HSE06 gives Mo₄S₇Te (space group R3m, No. 160) (remark: doubtful: the run may have ended in a false, metastable or unconverged electronic or spin state) a density of states within about 0.4 eV of the Fermi level of 0.498 states/eV per atom. LDA predicts that Y2O2Se (space group P-3m1) (+3.6% biaxial strain in the (0001) plane, other dimensions held) has an energy relative to the unstrained cell of 36.09 meV/atom and a mean in-plane stress, positive in tension of 9.036 GPa. r2SCAN gives TiAl₂ (space group Cmcm, No. 63) (using the MoAl₂ cell parameters) a density of states within about 0.2 eV of the Fermi level of 0.585 states/eV per atom. HSEsol+SOC gives CrB-type niobium monoboride (space group Cmcm, No. 63) a calculated band gap of 0.00 eV. As measured, it has a band gap of 0 eV (B_f, a metal, no gap). r2SCAN gives LaAuGa₆ (space group P4/mmm, No. 123) (+2% equibiaxial strain in (100)) a volume of 19.9 Å³/atom. PBEsol gives Sc2PdAg (space group P4/mmm) a lowest optical phonon at the zone centre (negative if imaginary) of 88.93 cm⁻¹. PBEsol predicts that Sc6O (space group P-31m) (-4.5% uniaxial strain along [0001]) has a density of states within about 0.2 eV of the Fermi level of 1.352 states/eV per atom, an energy relative to the unstrained cell of 15.34 meV/atom and a uniaxial stress, positive in tension of -5.531 GPa. EAM (force field) gives Ni2Co3Pd (space group P-6m2) (-0.5% biaxial strain in the (11-20) plane) an energy relative to the unstrained cell of 0.459 meV/atom and a mean in-plane stress, positive in tension of -1.240 GPa. MS-PBEl gives BaRh₂GaAs (space group I4mm, No. 107) (+0.5% equibiaxial strain in (100)) a density of states within about 0.2 eV of the Fermi level of 0.258 states/eV per atom. rev-vdW-DF2 predicts that NbAuAl (space group P-6m2) has a lowest optical phonon at the zone centre (negative if imaginary) of 95.48 cm⁻¹. mBEEF predicts that Mg₃Y₂Sc (space group P4/mmm, No. 123) has a volume of 26.0 Å³/atom. HISS gives ScPt₂Zn (space group Fmmm, No. 69) a density of states within about 0.4 eV of the Fermi level of 0.232 states/eV per atom. AM05 gives In₃AlP₂As₂ (space group P3m1, No. 156) (-1.5% uniaxial strain parallel to [11̄00]) a calculated smallest direct gap of 0.273 eV. PBEsol predicts that B2 RuTi (space group Pm-3m) has a density of states within about 0.4 eV of the Fermi level of 0.288 states/eV per atom, a shear modulus (Hill average) of 115.7 GPa, a Young's modulus (Hill average) of 298.1 GPa, an elastic constant C11 of 445.8 GPa, an elastic constant C12 of 128.7 GPa and an elastic constant C44 of 93.54 GPa. r²SCAN+SOC predicts that NbWSiC₃ (space group P3m1, No. 156) (-1.6% equibiaxial strain in (101̄0)) has a volume of 12.2 Å³/atom. r2SCAN gives Al₂B₆N₅P₃ (space group P3m1, No. 156) (-4.5% equibiaxial strain in (0001)) a volume of 8.6 Å³/atom.